Simulation summary

compound	symmetry	case	lab value	functional	remark	net magnetic moment μ [Bohr magnetons per atom]
VTiO4	Pnc2	-	-	r2SCAN	-	0.17
MnRuNiGe	F-43m	-	-	PBE	-	1.06
Co2FeMn	P2/m	-	-	r2SCAN	-	2.45
MnHfB	P-62m	-	-	PBE	-	0.49
Mn2NaF7	Cmmm	-	-	PBE+U	-	0.00
V3HfO8	Pm	-	-	PBE	-	0.25
V3HgO7	R-3	-	-	PBE+U	-	0.00
fcc cobalt metal	-	-	saturation moment per atom 1.7 μB (fcc, approximate value)	PBEsol	-	1.67
ordered Ba0.5Sr0.5RuO3	P4/mmm	-4.5% biaxial strain parallel to (001)	-	WC	doubtful	0.15
BiLa2FeO6	R-3	+1.6% uniaxial strain parallel to [1-100]	-	rSCAN	-	0.50
TaMnO2S2	Pm	pressure: 8 GPa	-	PW91	-	0.67
In2Eu3O5F2	I4/mmm	-	-	LDA+U	-	1.75
CuPdCo	P-3m1	-1.5% biaxial strain parallel to (0001)	-	PBEsol	-	0.64
Ga2CoTe4	P-42m	-	-	LDA	-	0.00
cubic potassium hexabromorhenate(IV)	-	(001) biaxial strain, ε_∥ = +2.4%, ε_⊥ = 0	-	PBEsol	not the ground state	0.33
NiPtFeMn	Pmmm	-	-	LDA (VWN)	-	1.72